Simulation summary

[DFT-r2SCAN] GdMnB4 (No. 65): formation energy per atom = -0.6 eV per atom
[DFT-r2SCAN] Mn2PtGa (No. 123): formation energy per atom = -0.5 eV per atom
[r2SCAN+rVV10] VSe4 (No. 15): formation energy per atom = -0.5 eV per atom
[DFT-r2SCAN] KAu2In (Cmcm): formation energy per atom = -0.3 eV per atom
[r2SCAN+rVV10] PCl3 (No. 62): formation energy per atom = -0.9 eV per atom
[DFT-r2SCAN] Rh2Be3 (I4/mmm): formation energy per atom = -0.6 eV per atom
[DFT-r2SCAN] Ca3Rh4Ge4 (No. 217): formation energy per atom = -0.8 eV per atom
[r2SCAN+rVV10] BiCdO2Br (No. 107): formation energy per atom = -1.3 eV per atom
[DFT-PBE] Ag3VS4 (No. 215): formation energy per atom = -0.4 eV per atom
[LAK] MgBeP2 (No. 5): formation energy per atom = -0.2 eV per atom
[DFT-r2SCAN] Sr2NiOsO6 (No. 87): formation energy per atom = -2.1 eV per atom
[HSEsol] BaMg2Sb2 (No. 164): formation energy per atom = -0.9 eV per atom